Computed values

Mg-substituted ZnS in the layered hexagonal phase, kept flat, with Mg at 25% cation-site occupancy (zero pressure, one Zn$_{36}$Mg$_{12}$S$_{48}$ SQS) was studied in DFT (PBEsol) (remark: the same calculation in HSE06 missed its lab check), where its calculated band gap E$_{g}$ (counting any defect levels) equals 1.44 eV.

Y at the Al position (YAl) in ordered In$_{0.25}$Al$_{0.75}$P (P$\bar{4}$3m) (ordered alloy) was studied in hybrid DFT (HSE06), where its d$_{NN}$(Y–P) at q = 0 equals 2.66 Å and its distance of the Y atom from the lattice site, charge 0 equals 0.03 Å.

Within hybrid DFT (HSE06), the complex formed by interstitial F and a substitutional Pt dopant (F$_\text{i}$–Pt$_\text{Si}$) in Si (total spin moment of 1 μB in the 0 charge state and 0 μB in the -1 charge state, with a metastable structure in the 0 charge state) is found to have an ε(0/-1) − E$_{v}$ of 0.50 eV and an E$_{c}$ − ε(0/-1) of 0.64 eV.

ZrI$_{3}$ on Al-terminated D0₂₃-ZrAl$_{3}$(110) was studied in detailed balance with unit sticking on rev-vdW-DF2 (remark: this method missed its lab check on binding energies), where its log₁₀ of the desorption rate coefficient in s⁻¹ at 200 °C equals -18.1, its log₁₀ of the desorption rate coefficient in s⁻¹ at 300 °C equals -11.9 and its log₁₀ of the desorption rate coefficient in s⁻¹ at 400 °C equals -7.6.

BH3 adsorbed on Ru(0001) precovered with 11.8 O per nm² (1.02 nm² cell) was studied in rev-vdW-DF2, where its net adsorbate charge (Bader partitioning of the electron density) equals -0.09 e, its adsorption-induced work function shift Δφ equals -0.19 eV and its highest harmonic vibrational frequency of the adsorbate equals 2536 cm-1.

the reaction AlH(CH3)2* → Al(CH3)2* + H* on Al/Sc-terminated Al3Sc(111) precovered with 3.0 (Cp) per nm² (2.03 nm² cell) was studied in optB88-vdW//rev-vdW-DF2 (remark: this method puts whole depositions too far uphill; the surface itself rearranges; may include a further rebuilding of the surface), where its reaction energy with each species adsorbed separately equals -0.16 eV.

interstitial H near the interface of SiO2 on Si(111) (0.8 Å into the Si from interface 1, bonded to 2 Si at charge +1, bonded to 1 Si at charge -1, Fermi level at the VBM of Si, against H2 molecules) was studied in hybrid DFT (HSE06) (remark: one site in one model; its depth differs with its charge; not checked against measurements), where its formation energy (q = -1) equals 2.42 eV.

A Zn atom (bonded to 4 O; 3.85 Å from the defect) at an O vacancy (charge 0; the missing O was bonded to 4 Zn; nearest metals Zn at 1.6 Å, Zn at 1.7 Å, Zn at 1.9 Å, Zn at 2.4 Å and Zn at 3.1 Å) in amorphous oxide of Ga and Zn in the atomic ratio 1:5 was studied in DFT (r2SCAN) (remark: not checked against measurements; a learned potential made the glass; with the core hole its sign may differ), where its initial-state Zn 1s core-level shift (CLS) from the mean Zn binding energy in the defect-free film equals -0.33 eV and its ΔE$_{B}$(Zn 1s, initial state) with respect to the same site in the defect-free cell equals -0.25 eV.

Within DFT (r2SCAN), the complex formed by P at the N position and As at the N position (PN–AsN) in GaN (most favourable atomic arrangement for each defect charge) (remark: not checked against measurements) is found to have an algebraically smallest eigenvalue of P$_{ij}$, the elastic dipole tensor, in the 0 charge state (positive if the crystal expands) of 37.5 eV, a middle principal value of the elastic dipole tensor P$_{ij}$ at q = 0 (positive = expands the crystal) of 38.4 eV and a largest principal value of the elastic dipole tensor in charge state 0 (positive for lattice expansion) of 40.7 eV.

Within DFT (r2SCAN), interstitial C next to interstitial C in 4H-SiC (P63mc) (net spin 1 μB at charge +1 and 0 μB at charge 0) (remark: from an extrapolated curve; such barriers missed their lab check, and real ones can be far lower) is found to have a hole capture barrier E$_{b}$ (classical, CCD, initial charge state q = 0) of 0.01 eV.

An O atom (bonded to 4 In at 2.10 to 2.33 Å) (the higher in coupling of 2 such) in amorphous In2O3 (defect-free, quenched sample 5) was studied in HSE06 on r²SCAN geometries (remark: such values missed their lab check; a learned potential made the glass), where its oxygen-17 quadrupolar coupling C_Q equals 2.03 MHz.

Ga–O bond cleavage in Ga(OH)F(H$_{2}$O)-OGa(OH)$_{2}$(H$_{2}$O) (a cluster model of Ga$_{2}$O$_{3}$) by HCl in aqueous solution (3 extra explicit H2O, [preassociated etchant] = 1 M, via initial coordination of the entering group to the metal) was studied in PBE0-D3(BJ)/SMD//B3LYP-D4 (remark: this method missed its lab check; includes the metal's uptake of water; the metal may hold too few waters; forms with a further bridge, which can be much lower, were left out), where its G(reactant complex) − G(separated reactants) at 25 °C equals -48.1 kJ mol⁻¹, its relative Gibbs energy of TS1 (Ga-Cl formation, 25 °C, separated reactants taken as zero) equals -9.4 kJ mol⁻¹, its G$_{rel}$(TS2) at 25 °C (Ga–O bond rupture, isolated reactants = 0) equals -2.7 kJ mol⁻¹ and its ΔG of the product complex vs. separated reactants (25 °C) equals -28.6 kJ mol⁻¹.